Compound, System, Method, Effective coordination number of N, Mean bond length of N [Å]
wurtzite Al0.67Sc0.33N with B on 8.33% of the cation sites, "(0001) film at +1% biaxial strain, one quasi-random Al28Sc16B4N48 cell", r2SCAN+rVV10, 3.2, 1.850
layered hexagonal (held flat) GaN with Zn on 16.7% of the cation sites and Ti on 16.7% of the cation sites, "stress-free, one quasi-random Ga32Zn8Ti8N48 cell", r2SCAN+rVV10, 3.8, 1.970